Computed values

Within a mean-field microkinetic model on optB88-vdW//rev-vdW-DF2 (worse than guessing on published processes), thermal ALD of Ti5Si3 on Si/Ti-terminated Ti5Si3(0001) from Ti(CH3)Cl3, then SiH3CH3 (doses: 10 Pa for 2 s then 100 Pa for 10 s, with 5 s purges) (remark: this model missed its lab check; growth from the precursor alone may be false; the model has no sink for the precursor's carbon, so any that stays limits growth; saturation is unsure, as dense layers rebuild the surface; no growth of Ti5Si3, with solid SiC favoured; that may be false, as this functional puts deposition too far uphill) is found to have a net Si growth per cycle (300 °C) of 0.00 atoms/nm², a net Ti growth per cycle (300 °C) of 0.00 atoms/nm², a net Si growth per cycle (400 °C) of 0.00 atoms/nm² and a net Ti growth per cycle (400 °C) of 0.00 atoms/nm².
TiSi2 deposition by thermal ALD on (111)-oriented, silicon-terminated C54 TiSi2 exposed to Ti(N(CH3)2)4 and then SiH3N(CH3)2 in each cycle (doses: 10 Pa for 2 s then 100 Pa for 10 s, with 5 s purges) was studied in a mean-field microkinetic model on optB88-vdW//rev-vdW-DF2 (worse than guessing on published processes) (remark: this model missed its lab check; growth from the precursor alone may be false; the model has no sink for the precursor's carbon, so any that stays limits growth; saturation is unsure, as dense layers rebuild the surface; no growth of TiSi2, with solid SiC favoured; that may be false, as this functional puts deposition too far uphill; the precursor alone deposits more if its residues can form a compound), where its net Si growth per cycle (200 °C) equals 0.00 atoms/nm² and its net Ti growth per cycle (200 °C) equals 0.00 atoms/nm².
Within a mean-field microkinetic model on RPBE//rev-vdW-DF2 (worse than guessing on published processes), thermal ALD of TiSi on Si-terminated TiSi(210) (setting with b < c < a) by sequential exposure to Ti(N(CH3)2)4 and then SiH4 (doses: 10 Pa for 2 s then 100 Pa for 10 s, with 5 s purges) (remark: this model missed its lab check; growth from the precursor alone may be false; the model has no sink for the precursor's carbon, so any that stays limits growth; saturation is unsure, as dense layers rebuild the surface; no growth of TiSi; that may be false, as this functional puts deposition too far uphill) is found to have a net Si growth per cycle (100 °C) of 0.00 atoms/nm², a net Ti growth per cycle (100 °C) of 0.00 atoms/nm², a net Si growth per cycle (200 °C) of 0.00 atoms/nm², a net Ti growth per cycle (200 °C) of 0.00 atoms/nm², a net Si growth per cycle (300 °C) of 0.00 atoms/nm² and a net Ti growth per cycle (300 °C) of 0.00 atoms/nm².
Within a mean-field microkinetic model on optB88-vdW//rev-vdW-DF2 (worse than guessing on published processes), ZrSi2 thermal ALD on ZrSi2(021), Si-terminated (axes c < a < b), Zr(N(CH3)2)4 dose followed by SiH4 dose (doses: 10 Pa for 2 s then 100 Pa for 10 s, with 5 s purges) (remark: this model missed its lab check; growth from the precursor alone may be false; the model has no sink for the precursor's carbon, so any that stays limits growth; self-limited growth, with solid C favoured) is found to have a net Si growth per cycle (200 °C) of 1.1 atoms/nm² and a net Zr growth per cycle (200 °C) of 0.55 atoms/nm².